{"formula": "tetragonal MoTa6 (0 0 1) surface", "sg": "I4/mmm, no. 139", "case": "film thickness 11.5 Å", "xc": "optPBE-vdW", "computed band-gap energy [eV]": 0.00}
{"formula": "rhombohedral Al2C3Hf2Ti3", "sg": "R3m, no. 160", "xc": "v2-sregTM", "N(E) within ~0.4 eV of EF [states/eV per atom]": 0.328}
{"formula": "monoclinic CdCl6V2", "sg": "C2/m, no. 12", "case": "two-dimensional structure, layer count 1", "xc": "r2SCAN+rVV10", "remark": "not the ground state", "electron band mass [m0]": 0.78}
{"formula": "monoclinic Se6Sn2V", "sg": "C2/m, no. 12", "xc": "r2SCAN+D3(BJ)", "unit-cell parameter a [angstrom]": 19.77, "cell parameter along the b axis [angstrom]": 3.705, "lattice constant c [angstrom]": 5.943, "calculated density [g/cm^3]": 5.816, "avg. NN distance rNN [angstrom]": 2.610, "lattice angle β of the conventional cell [degrees]": 90.26}
{"formula": "trigonal K3Nb2O9Zr", "sg": "P-3m1, no. 164", "case": "substitutional Ta impurity at the Nb site (Ta_Nb), 1 out of 6", "xc": "r2SCAN", "N(E) within ~0.4 eV of EF [states/eV per atom]": 0.390}
{"formula": "tetragonal AlGaInTe4", "sg": "I-4, no. 82", "xc": "PET-OMAD-S (machine-learned potential)", "highest phonon frequency at q = 0 for the cell used in the calculation [cm-1]": 326.2}
{"formula": "monoclinic C3Ge7Sn2", "sg": "Cm, no. 8", "xc": "r2SCAN", "unit-cell parameter a [angstrom]": 16.32, "cell parameter along the b axis [angstrom]": 3.735, "lattice constant c [angstrom]": 7.461}
{"formula": "orthorhombic CaO3Zr", "case": "substitutional Ta impurity at the Ca site (Ta_Ca), Ta doping level: 12.5%", "xc": "HISS", "computed largest energy gap near the Fermi level [eV]": 4.171, "computed HOMO-LUMO gap [eV]": 2.113, "total spin magnetic moment of the cell [μ_B]": 1, "largest local spin magnetic moment μ_spin [μ_B]": 0.489}
{"formula": "CaZrV2O8", "sg": "I-4m2", "case": "(100) surface, 10.5 Å film", "xc": "SG4", "E_vac − E_VBM [eV]": 7.21}
{"formula": "monoclinic Mg3S5SeZn3 (0 1 0) surface", "sg": "Cm, no. 8", "case": "film thickness 17.7 Å", "xc": "MS2", "electron affinity [eV]": 3.19}
{"formula": "hexagonal BiK4Rb2Sb", "sg": "P-6m2, no. 187", "case": "substitutional Sr impurity at the Rb site (Sr_Rb) (next to 3 Bi and 6 K), Sr doping level: 12.5%", "xc": "PBEsol", "remark": "doubtful: the moment doesn't fit the electron count, so bands are partly filled on this k-mesh", "computed HOMO-LUMO gap [eV]": 0.000}
{"formula": "monoclinic HfSSe", "sg": "C2/m, no. 12", "case": "two-dimensional structure, 5 ML", "xc": "HISS", "electron band mass [m0]": 0.37}
{"formula": "SrAg2Te2", "sg": "I4/mmm", "case": "neutral Ag-on-Sr antisite, 25-atom cell", "xc": "r2SCAN", "computed largest energy gap near the Fermi level [eV]": 0.425, "computed HOMO-LUMO gap [eV]": 0.000}
{"formula": "orthorhombic CaS5Sn2", "sg": "Pmmn, no. 59", "xc": "HSE06+D3(BJ)", "computed largest energy gap near the Fermi level [eV]": 2.227, "computed HOMO-LUMO gap [eV]": 2.227}
{"formula": "trigonal AsGa3P2", "sg": "P3m1, no. 156", "case": "substitutional Al impurity at the Ga site (Al_Ga) (site 2 of 6), 1 out of 24", "xc": "M06-SX", "computed largest energy gap near the Fermi level [eV]": 1.901, "computed HOMO-LUMO gap [eV]": 1.901}
{"formula": "rhombohedral B6ClK3O10", "sg": "R3m, no. 160", "xc": "LDA", "computed largest energy gap near the Fermi level [eV]": 5.118, "computed HOMO-LUMO gap [eV]": 5.118}
{"formula": "monoclinic F2O3Sr4 (0 1 0) surface", "sg": "C2/m, no. 12", "case": "film thickness 5.4 Å", "xc": "SevenNet-l3i5+D3(BJ) (machine-learned potential)", "surface energy σ [J/m^2]": 1.19}
{"formula": "MgCdSe2", "sg": "Cm", "case": "(010) surface, 10.6 Å film", "xc": "HISS+SOC", "computed band-gap energy [eV]": 3.14}
{"formula": "orthorhombic In3Zr5", "sg": "Cmmm, no. 65", "case": "substitutional Mg impurity at the In site (Mg_In) (next to 4 In and 8 Zr), Mg doping level: 8.33%", "xc": "PBEsol", "N(E) within ~0.4 eV of EF [states/eV per atom]": 0.918}
{"formula": "tetragonal B2Ta (1 0 0) surface", "sg": "I41/amd, no. 141", "case": "film thickness 4.8 Å", "xc": "PBEsol", "N(E) within ~0.2 eV of EF [states/eV per atom]": 0.420}
{"formula": "orthorhombic Ca2GeTe3", "sg": "Immm, no. 71", "xc": "PBEsol", "atomic volume [Å3/atom]": 29.6}
{"formula": "orthorhombic Br4Cd2Cl4KRb3", "sg": "Amm2, no. 38", "xc": "r2SCAN", "computed band-gap energy [eV]": 3.42}
{"formula": "ZrNi2Si", "sg": "P63/mmc", "case": "(10-10) surface, 3.4 Å film", "xc": "r2SCAN", "work function Φ [eV]": 3.53}
{"formula": "Ag3Al7", "case": "(110) slab, ~12 Å thick ({551} of the parent cubic lattice)", "xc": "r2SCAN", "N(E) within ~0.2 eV of EF [states/eV per atom]": 0.361}